DFT results

With rev-vdW-DF2, we obtain for the band of the Si-O stretch of OH bonded to Si (mixed with the motion of the slab's own bonds; the lower in wavenumber of 2 such; 2 modes per cell) at the reacting site after the step O-H* + O-HfBr3* → (O)2HfBr2* + HBr (earlier: HfBr4 binds at O-H and loses Br as HBr) on amorphous SiO2 with 4.1 OH per nm² (1.5 nm² cell) (remark: one small patch, and a learned potential made the glass; the product may have lower forms) a mean length of the stretching bonds of 1.631 Å.

With r²SCAN+rVV10, we obtain for Bi6 cluster on Ag(111) (unreacted with the surface) (remark: this method missed its lab check; a larger cell may hold a lower, longer shape) an energy of the heaped or upright form less the flat-lying form of 2.16 eV.